Task: estimate the r2SCAN result for Ac1 Na1 Pb2 S4 (I4/mmm).
Answer: computed bandgap energy 1.22 eV

Q: What does r2SCAN give for the (11-20) surface of CaYS2 (P63/mmc) (7.7 Å film)?
A: The mean nearest-neighbour (NN) spacing is 2.683 Å, the height difference between the highest and lowest nuclei in the film is 5.948 Å and the shortest interatomic contact is 2.631 Å.

Task: estimate the MS-B86bl result for a neutral Pt$_{Bi}$ center (site 2 of 2) in intermetallic PtPd$_{12}$Bi$_3$ (P4/mmm) (32-atom cell).
Answer: electronic density of states near the Fermi level (within about 0.4 eV) 0.961 states/eV per atom

Task: estimate the rMS-RPBEl result for a neutral Au$_{i}$ center in intermetallic NiAu$_7$ (Fm$\bar{3}$m) (32-atom cell, Ni-rich) (remark: doubtful: it includes the strain energy of another functional's geometry).
Answer: defect formation enthalpy ΔH$_f$ 1.93 eV